Simulation summary

Formula & Symmetry & System & Method & Remark & Formation energy E$_f$ [eV] \\
\hline
GaAlS3 & R32 & neutral Al vacancy, 70-atom cell, from the pure elements & r²SCAN & - & 6.61 \\
Zr$_4$NbCN$_4$ & R-3m & neutral Nb$_\text{Zr}$ center (next to 3 C and 3 N), 30-atom supercell, referenced to the pure elements & r²SCAN & - & 1.17 \\
Ca2Ni3ZnSi4 & P-4m2 & neutral Si vacancy (site 1 of 3), 30-atom cell, from the pure elements & HSE06 & doubtful: it includes the strain energy of another functional's geometry & 2.00 \\
Sr$_2$IrGe & Amm2 & neutral V$_\text{Ir}$ center, 32-atom supercell, referenced to the pure elements & r²SCAN & doubtful: it includes the strain energy of another functional's geometry & 1.01 \\
TaNb7 & I4/mmm & neutral N interstitial, 32-atom cell, Ta-rich & HSE06 & doubtful: it includes the strain energy of another functional's geometry & -2.94 \\
BaAl2S2Se2 & Cccm & neutral Li interstitial, 42-atom cell, from the pure elements & PBEsol+D3(BJ) & doubtful: it includes the strain energy of another functional's geometry & 0.53 \\
Mg5La6Ag & Cmmm & neutral Ag-on-La antisite (14-fold site), 36-atom cell, from the pure elements & PBEsol & - & 0.85 \\
NiNbO4 & I41md & neutral Nb vacancy, 36-atom cell, from the pure elements & r²SCAN & - & 15.56 \\
Hf4ZrC4N & R3m & neutral N interstitial, 40-atom cell, from the pure elements & LDA & doubtful: it includes the strain energy of another functional's geometry & 1.42 \\
Y$_2$ZrO$_5$ & C2/c & neutral V$_\text{Y}$ center, 32-atom supercell, referenced to the pure elements & WC & doubtful: it includes the strain energy of another functional's geometry & 13.25 \\
ordered InAs$_{0.4}$Sb$_{0.6}$ & C2/m & neutral V$_\text{Sb}$ center (site 1 of 2), 30-atom supercell, referenced to the pure elements & HSE06 & doubtful: it includes the strain energy of another functional's geometry & -0.22 \\
La$_2$Ni$_3$AgSi$_4$ & P-4m2 & neutral Ag$_\text{Si}$ center (site 1 of 3), 30-atom supercell, referenced to the pure elements & SevenNet-l3i5 (machine-learned potential) & - & 1.51 \\
GaAl2P2As & Cm & neutral P vacancy (next to 3 Al and 1 Ga), 36-atom cell, from the pure elements & HSE06 & doubtful: it includes the strain energy of another functional's geometry & 4.64 \\
A15 Zr3Au & Pm-3n & neutral Au vacancy, 32-atom cell, Zr-rich & r²SCAN & - & 2.91 \\
Ta$_2$NbMoSe$_8$ & P-6m2 & neutral V$_\text{Se}$ center (site 1 of 4), 36-atom supercell, referenced to the pure elements & r2SCAN+rVV10 & - & 3.51 \\
Mg8AuAl2 & Immm & neutral H interstitial, 44-atom cell, from the pure elements & vdW-DF-cx & doubtful: it includes the strain energy of another functional's geometry & -0.09 \\
SnZr2MoS8 & C2/m & neutral S vacancy (next to 1 Sn and 2 Zr), 24-atom cell, from the pure elements & PBEsol & - & 1.75 \\
Sn$_2$HfF$_8$ & - & neutral V$_\text{Sn}$ center in a sheet, 33-atom supercell, referenced to the pure elements & r²SCAN & - & 2.54 \\
Mg$_4$IrRhSn$_2$ & P-6m2 & neutral Rh$_\text{Mg}$ center (next to 1 Ir, 4 Mg, 3 Rh and 3 Sn), 32-atom supercell, referenced to the pure elements & r²SCAN & doubtful & 0.43 \\
RbGeSbBr$_6$ & P312 & neutral Li$_\text{i}$ center, 27-atom supercell, referenced to the pure elements & PBEsol & doubtful: the cell's symmetry or starting geometry may have kept it from a lower structure & -0.57 \\
GaAlSb2 & Pmm2 & neutral Al-on-Sb antisite (site 1 of 6), 24-atom cell, from the pure elements & HSE06 & doubtful: it includes the strain energy of another functional's geometry & 2.46 \\
Ti5Ru4Cu & P4/m & neutral Ti vacancy (next to 8 Ru), 30-atom cell, from the pure elements & PET-MAD-S 1.6 (machine-learned potential) & - & 3.18 \\
TiGaF5 & C2/c & neutral F vacancy (site 3 of 3), 28-atom cell, from the pure elements & r²SCAN & doubtful: it includes the strain energy of another functional's geometry & 4.07 \\
Y$_4$ZnGa$_3$ & Pmm2 & neutral Zn$_\text{Y}$ center (next to 6 Ga and 1 Zn), 32-atom supercell, referenced to the pure elements & PBEsol & - & 1.84 \\